DFT results

## cubic CdS (F-43m, no. 216), -2% uniaxial deformation along [001]
Stillinger-Weber (force field) results
strain energy: 2.770 meV atom⁻¹
axial stress under uniaxial loading (tensile positive): -1.775 GPa

## L12 NbRh3, (110) biaxial strain, ε∥ = +3%, ε⊥ = 0
r2SCAN+rVV10 results
density of states N(E) averaged over approximately EF ± 0.2 eV: 0.580 states/eV per atom
⟨vF⟩: 5.071 10⁵ m/s